DFT results

nickel disilicide (NiSi2) (No. 225), Co_Ni defect, 1 out of 8 by LDA -> energy of substitution -0.74 eV
half-Heusler yttrium platinum bismuth, Ag_Pt defect, 1 out of 8 by PBE (remark: doubtful: it includes the strain energy of another functional's geometry) -> energy of substitution 1.92 eV
Mg2C2O3Se3 (C2), F substituting for O (3-fold site), 1 in 9 by PBE -> energy of substitution 1.69 eV
La2TiBiO6 (No. 146), Sn_Ti defect, 1 out of 4 by PET-OMat-S (machine-learned potential) -> energy of substitution 4.50 eV
IrCuAl4 (No. 97), Ru_Ir defect, 1 out of 4 by r²SCAN+rVV10 (remark: doubtful: it includes the strain energy of another functional's geometry) -> energy of substitution 0.77 eV
CaRh2 (No. 227), Ni_Rh defect, 1 out of 16 by MACE-MPA-0 (machine-learned potential) -> energy of substitution 0.17 eV
NbW2CrP2 (No. 99), Ti_Nb defect, 1 out of 4 by PBE -> energy of substitution -0.42 eV
Ag2ZnSiO4 (No. 7), Ga_Si defect, 1 out of 4 by PET-OMAD-S (machine-learned potential) -> energy of substitution 4.27 eV
Cd2Sn2GeO8 (P-1), V substituting for Sn, 1 in 4 by PBEsol (remark: doubtful: it relaxed to a cell whose proportions differ from the given one's by over 8%) -> energy of substitution -2.39 eV
HfSnSSe3 (No. 156), Te_S defect, 1 out of 4 by PET-OMat-S+D3(BJ) (machine-learned potential) -> energy of substitution 0.77 eV
ordered Si0.875Ge0.125 (No. 215), Sn_Ge defect, 1 out of 4 by r2SCAN -> energy of substitution 0.58 eV
Pb2NbTiO6 (No. 123), Bi_Ti defect, 1 out of 4 by PBEsol (remark: doubtful: it includes the strain energy of another functional's geometry) -> energy of substitution 7.90 eV
Al3PAsSb (No. 156), Se_P defect, 1 out of 4 by PET-OMat-S+D3(BJ) (machine-learned potential) -> energy of substitution 0.18 eV
Ga2Al3As4Sb (No. 8), Si_Ga defect (next to 1 As and 3 Sb), 1 out of 6 by PET-MAD-S 1.6+D3(BJ) (machine-learned potential) -> energy of substitution 0.67 eV
Li6ZnO4 (No. 137), Ga_Zn defect, 1 out of 4 by PET-OMat-S (machine-learned potential) -> energy of substitution 0.09 eV
ZnSb2O4 (P42/mbc), Al substituting for Zn, 1 in 4 by MACE-MPA-0 (machine-learned potential) -> energy of substitution -3.57 eV
iron triantimonide skutterudite, Sn_Sb defect, 1 out of 24 by PBE (remark: doubtful: it includes the strain energy of another functional's geometry) -> energy of substitution 0.40 eV
ordered AlP0.25As0.75 (No. 160), Ge_P defect, 1 out of 4 by SevenNet-l3i5 (machine-learned potential) -> energy of substitution 1.53 eV
ordered W0.375Mo0.625N (No. 8), vanadium-on-tungsten substitution (site 1 of 3), 1 out of 6 by r2SCAN (remark: doubtful: it includes the strain energy of another functional's geometry) -> energy of substitution -1.89 eV
Au2P3 (No. 12), Se_P defect (3-fold site), 1 out of 18 by PBEsol -> energy of substitution 1.14 eV
Ba2TiSnO6 (No. 25), Cl_O defect (site 5 of 5), 1 out of 24 by PBE -> energy of substitution 2.98 eV
indium monoiodide (InI) (No. 15), Zn_In defect, 1 out of 14 by PET-MAD-S 1.6 (machine-learned potential) -> energy of substitution 1.07 eV
Na3BP2 (No. 14), Se_P defect (site 2 of 2), 1 out of 8 by PBE -> energy of substitution 0.46 eV
NbWMo (No. 156), Zr_Nb defect, 1 out of 9 by PBEsol -> energy of substitution 0.44 eV
NbSnS2Se2 (P3m1), Sb substituting for S (next to 3 Nb), 1 in 8 by PBE+D3(BJ) -> energy of substitution 1.77 eV
GeFe2O4 (No. 141), Al_Ge defect, 1 out of 4 by PBEsol -> energy of substitution -3.58 eV
lithium fluoride (LiF), Cl_F defect, 1 out of 27 by SevenNet-0 (machine-learned potential) -> energy of substitution 2.86 eV
η2-AlCu, Ag_Cu defect (site 3 of 3), 1 out of 15 by PBE (remark: doubtful: it includes the strain energy of another functional's geometry) -> energy of substitution 0.63 eV
elemental silicon (Si), In_Si defect, 1 out of 32 by PBE (remark: doubtful) -> energy of substitution 1.34 eV
In5AlAs4P2 (Pmm2), Si substituting for In (site 2 of 3), 1 in 10 by vdW-DF-C09 (remark: doubtful: it includes the strain energy of another functional's geometry) -> energy of substitution 0.90 eV
Ga2AlN3 (No. 119), Si_Al defect, 1 out of 5 by LDA (remark: doubtful: it includes the strain energy of another functional's geometry) -> energy of substitution 1.98 eV
Pt3PdGeSi3 (Pm), As substituting for Si (next to 1 Pd, 5 Pt and 2 Si), 1 in 12 by PBEsol -> energy of substitution 1.02 eV